## InGaZnO₄ (amorphous, low density, 5.24 g/cm³), O atom (bonded to 2 Ga and 1 Zn; 3.18 Å from the defect) at interstitial H (charge -1; as H on metal; nearest metals Zn at 1.6 Å, Zn at 1.8 Å, Zn at 3.3 Å, Ga at 3.4 Å and Ga at 3.7 Å)
HSE06 on r2SCAN geometries results
remark: such values missed their lab check; a learned potential made the glass; usually not the lowest form at this charge
¹⁷O quadrupolar coupling constant C_Q: 5.02 MHz